DFT results

We ran TM on NiPS(110) surface in P2$_{1}$/c (thickness t = 7.7 Å) and found that its theoretical VBM–CBM gap is 0.00 eV.
We ran DFT (r2SCAN) on the (101) surface of Sc2BiO2 in I4/mmm (3.5 Å film) and found that its surface energy is 0.82 J m-2.
When Nb$_{4}$GaC$_{2}$P(11$\bar{2}$0) surface in P$\bar{6}$m2 (thickness t = 6.4 Å) is calculated with DFT (r2SCAN), the surface energy is 2.52 J m-2.
We ran hybrid DFT (HSE06) on an In atom occupying a Ga lattice site (In$_\text{Ga}$) in AgZn$_{2}$GaSe$_{4}$ in Pm (1 in every 4 substituted) and found that its substitution energy E$_{sub}$ is 0.00 eV.
We ran DFT (r2SCAN) on a Rh atom occupying a Co lattice site (Rh$_\text{Co}$) in Zr$_{3}$Co$_{2}$PtAl$_{3}$ in P$\bar{6}$2m (1 in every 6 substituted) and found that its unit cell dimension a is 7.000 angstrom, its lattice parameter c is 3.507 angstrom, its avg. dopant–NN distance (9 neighbors) is 2.745 angstrom and its change in cell volume per atom is 1.034 %.
When Sr$_{5}$Sn$_{3}$ in Fmmm is calculated with DFT (r2SCAN), the unit cell dimension a is 12.17 angstrom, the b lattice parameter is 12.17 angstrom and the lattice parameter c is 16.44 angstrom.
We ran MS0 on a neutral Te antisite on the S site (Te$_\text{S}$) (site 1 of 4) in a sheet of Sb$_{6}$S$_{4}$Te$_{5}$ (30 atoms per supercell) (remark: doubtful) and found that its ionization potential (IP) is 4.99 eV.
We ran DFT (r2SCAN) on AgCuCdSiTe$_{4}$ in I$\bar{4}$ and found that its E$_{form}$ is -0.23 eV/atom.
When TiTa$_{2}$Mo(010) surface in Immm (thickness t = 9.2 Å) is calculated with DFT-LDA (remark: doubtful: it includes the strain energy of another functional's geometry), the surface energy is 2.49 J m-2.
When a Co atom occupying a Rh lattice site (Co$_\text{Rh}$) (next to 3 Ir and 9 Rh) in IrRh$_{4}$ in R$\bar{3}$m (1 in every 28 substituted) is calculated with r²SCAN+rVV10, the D(E) averaged from about 0.4 eV below to about 0.4 eV above E$_{F}$ is 1.211 states/eV per atom, the spin polarization around the Fermi energy is 1.18 %, the net magnetic moment of the simulation cell (spin only) is 2.865 μ_B and the maximum local spin moment is 2.141 μ_B.
When ZrAg$_{5}$(100) surface in C2/m (thickness t = 13.1 Å) is calculated with SCAN+rVV10, the work function Φ is 4.50 eV.
When Ru$_{2}$CoNiAl$_{4}$(100) surface in I4/mmm (thickness t = 8.3 Å) is calculated with DFT (PBEsol), the work function Φ is 4.89 eV.